First-principles data

With DFT-r2SCAN, we obtain for Ag₄In (R3̄m) a formation energy from the elements of 0.0 eV atom⁻¹.
With EAM (force field), we obtain for Co₂NiPd₂ (I4mm) a polycrystalline shear modulus in the Voigt-Reuss-Hill approximation of 54.84 GPa, an aggregate Young's modulus Y (VRH) of 148.8 GPa, an elastic constant C11 of 262.9 GPa, an elastic constant C12 of 109.3 GPa, an elastic constant C13 of 156.5 GPa and an elastic constant C33 of 190.8 GPa.
Calculations on Sn3Pb6Si5 (R3m) with PET-MAD-S 1.6 (machine-learned potential) (remark: without LO-TO splitting) yield a highest Γ-point phonon frequency of 429 cm^-1.
With MACE-MPA-0 (machine-learned potential), we obtain for RuAuF6 (R-3) an elastic constant C11 of 16.85 GPa, an elastic constant C12 of 15.61 GPa, an elastic constant C13 of 15.43 GPa, an elastic constant C33 of 29.42 GPa and an elastic constant C44 of -6.36 GPa.